1. zinc blende GaP, point defect Ru_Ga, net spin 0 μB at charge +1 and 1 μB at charge 0: HSE06 hybrid DFT mass-weighted displacement ΔQ between the charge states (+1/0) 2.11 amu^½ Å, largest displacement of an atom between the charge states (+1/0) 0.14 Å
2. C vacancy near the interface of SiO2 on 4H-SiC(11-20), 3.8 Å into the 4H-SiC from interface 2, at a site bonded to 4 Si: HSE06 hybrid DFT (remark: one site in one model; includes a wider rearrangement of the stack; this method missed its lab check; includes rebonding) mass-weighted displacement ΔQ between the charge states (+2/0) 10.5 amu^½ Å
3. β-Ga₂O₃, point defect V_Ga, on the Ga site with 4 O neighbours at a mean 1.84 Å, net spin 1 μB at charge -2 and 0 μB at charge -3, in a metastable form at charge -3: DD-r2SCAN (remark: one charge is never the lowest (negative U); an unsure charge correction) mass-weighted displacement ΔQ between the charge states (-2/-3) 2.47 amu^½ Å, largest displacement of an atom between the charge states (-2/-3) 0.18 Å
4. m-HfO₂, point defect Coᵢ, net spin 1 μB at charge +2 and 2 μB at charge +1: HISS mass-weighted displacement ΔQ between the charge states (+2/+1) 2.16 amu^½ Å, largest displacement of an atom between the charge states (+2/+1) 0.15 Å